Simulation summary

Q: What does DFT (r2SCAN) give for LaYLu$_{2}$O$_{6}$ (Pm) (under uniaxial strain of -2% in the [100] direction)?
A: The lattice parameter a is 5.745 Å, the cell parameter along the b axis is 3.653 Å, the c-axis length is 6.574 Å, the ρ is 8.111 g/cm^3, the average nearest-neighbor distance is 2.240 Å and the min. Lu–1NN distance is 2.118 Å.

Q: What does rSCAN give for HfZrSe$_{2}$Te$_{2}$ (P-3m1)?
A: The density of states N(E) averaged over approximately E$_{F}$ ± 0.2 eV is 0.211 states/eV per atom.

Task: estimate the DFT (PBE) result for Ti$_{2}$Mn$_{3}$Si (P6$_{3}$/mmc).
Answer: maximum site-projected spin moment 0.010 μB

Task: estimate the AM05 result for SiPbN$_{2}$F$_{2}$ (Cmmm) (under an applied pressure of 7.5 GPa) (remark: doubtful).
Answer: density of states N(E) averaged over approximately E$_{F}$ ± 0.2 eV 0.181 states/eV per atom

Task: estimate the DFT (r2SCAN) result for NbW$_{2}$Mo (P4mm).
Answer: density of states N(E) averaged over approximately E$_{F}$ ± 0.2 eV 0.415 states/eV per atom and mean Fermi speed 7.784 10⁵ m/s

Task: estimate the DFT (PBEsol) result for AlBN$_{2}$ (R3m) ((0001) in-plane biaxial strain of +2%, no out-of-plane cell relaxation).
Answer: calculated band gap 3.10 eV

Task: estimate the HSE06@PBE result for AlTaO$_{4}$ (C2/c) (under an applied pressure of 3 GPa).
Answer: calculated band gap 5.29 eV

Q: What does HSE06@PBE give for Ca$_{2}$SrP$_{2}$O$_{8}$ (R-3m) (under uniaxial strain of +2.4% in the [0001] direction)?
A: The calculated direct band gap is 7.399 eV.